Compound; Symmetry; System; Theory; Calculated minimum direct band gap [eV]; experiment
H6LuNaRu; F-43m, cubic; -; HSE06; 4.092; -
magnesium titanate; R3c, rhombohedral; with the lattice vectors of MgSnO3; SOGGA11-X; 7.378; unstrained MgTiO3 (geikielite, R-3): band gap 3.7 eV